CaCuSn2 (P21/m, monoclinic) / DFT-r2SCAN / states at Fermi level with spin-orbit coupling: 0.26 per eV per atom
ScTaGe (I4/mmm, tetragonal) / DFT-r2SCAN / states at Fermi level with spin-orbit coupling: 0.68 per eV per atom
Sc2Mg3Ag2Au (P-4m2) / DFT-r2SCAN / states at Fermi level with spin-orbit coupling: 0.52 per eV per atom
Sc5TiIr6 (Immm, orthorhombic) / DFT-r2SCAN / states at Fermi level with spin-orbit coupling: 0.61 per eV per atom / cohesive energy with spin-orbit coupling: 6.31 eV/atom
Sr2NiCuSb2 (P-6m2, hexagonal) / r2SCAN+rVV10 / states at Fermi level with spin-orbit coupling: 0.49 per eV per atom
Ti2Ta4V (P-1) / DFT-r2SCAN / states at Fermi level with spin-orbit coupling: 1.15 per eV per atom / cohesive energy with spin-orbit coupling: 6.24 eV/atom
SrMg11Pt (C2/m, monoclinic) / DFT-r2SCAN / states at Fermi level with spin-orbit coupling: 0.54 per eV per atom
Y2MgPt4Ga3 (P-4m2, tetragonal) / DFT-r2SCAN / states at Fermi level with spin-orbit coupling: 0.39 per eV per atom
Sc4Hf3TiN8 (R-3m, rhombohedral) / DFT-r2SCAN / states at Fermi level with spin-orbit coupling: 0.26 per eV per atom / cohesive energy with spin-orbit coupling: 6.91 eV/atom
LaCo2Sn2 (P4/nmm, tetragonal) / DFT-r2SCAN / states at Fermi level with spin-orbit coupling: 0.63 per eV per atom
Sc4Pd3Sn (R-3m, rhombohedral) / DFT-r2SCAN / states at Fermi level with spin-orbit coupling: 0.65 per eV per atom
Hf3C2S (P63/mmc, hexagonal) / DFT-r2SCAN / states at Fermi level with spin-orbit coupling: 0.15 per eV per atom / cohesive energy with spin-orbit coupling: 7.40 eV/atom
BaAgAu4Sn2 (R-3m, rhombohedral) / DFT-r2SCAN / states at Fermi level with spin-orbit coupling: 0.25 per eV per atom
Ca3Pd2Sb4 (C2/m) / r2SCAN+rVV10 / states at Fermi level with spin-orbit coupling: 0.42 per eV per atom
LaCu2AlSn (P4/nmm, tetragonal) / DFT-r2SCAN / states at Fermi level with spin-orbit coupling: 0.40 per eV per atom
Zr2IrGa2 (P4/mbm, tetragonal) / DFT-r2SCAN / states at Fermi level with spin-orbit coupling: 0.55 per eV per atom